Simulation summary

crystal, symmetry, system, method, remark, "equilibrium E_a for Rh-vacancy-assisted diffusion from the ground-state site, Rh-rich [eV]", "activation energy for Rh-vacancy-mediated diffusion at equilibrium under Al-rich conditions, referenced to the most stable site [eV]"
RhAl, Pm-3m, "solute Cr atoms, chemical potentials bounded by the elemental phases or spontaneous vacancy formation, competing compounds not considered", RPBE on r2SCAN geometries, the same calculation in r2SCAN missed its lab check; this route is in doubt, 6.67, 3.15